{"formula": "the gas-phase protolysis SiCl4 + CH3CH(CH3)OH → SiCl3OCH(CH3)2 + HCl", "xc": "transition-state theory with Eckart tunneling on PW6B95-D3(BJ)//ωB97X-D3(BJ)", "remark": "the same calculation in ωB97M-V missed its lab check on rates; part of the path wasn't followed, so the barrier may be higher", "log10 rate constant (cm3 molecule-1 s-1, 100 °C, high-P limit)": -23.2, "log10 rate constant (cm3 molecule-1 s-1, 200 °C, high-P limit)": -21.5, "log10 rate constant (cm3 molecule-1 s-1, 300 °C, high-P limit)": -20.4, "log10 rate constant (cm3 molecule-1 s-1, 400 °C, high-P limit)": -19.6}
{"formula": "reaction of TaI₅ with HCl to form TaClI₄ and HI in the gas phase", "xc": "transition-state theory with Eckart tunneling on PBE0-D3(BJ)//ωB97X-D3(BJ)", "remark": "the same calculation in ωB97M-V missed its lab check on rates", "log10 rate constant (cm3 molecule-1 s-1, 100 °C, high-P limit)": -14.5, "log10 rate constant (cm3 molecule-1 s-1, 200 °C, high-P limit)": -14.2, "log10 rate constant (cm3 molecule-1 s-1, 300 °C, high-P limit)": -14.0, "log10 rate constant (cm3 molecule-1 s-1, 400 °C, high-P limit)": -13.8}